DFT-r2SCAN gives migration of the Be interstitial in RhSi (rhodium silicide) in Pnma (lattice constants ordered as b < a < c) (remark: not checked against measurements) a migration barrier (within the (100) plane) of 1.67 eV, a migration barrier (in all three dimensions) of 1.86 eV and a solution energy at the highest saddle (against bulk Be) of 1.92 eV.